Computed values

WNi6Al (113) surface (space group P4/mmm, no. 123), no spin; r²SCAN; work function: 4.86 eV